RPBE//rev-vdW-DF2 run on Ir(100): cyclo[C(CH2CH3)(O)CHCHCHCH]* → cyclo[C(CH2CH3)(O)CHCCHCH]* + H* finished: activation barrier from the adsorbed reactant = 0.97 eV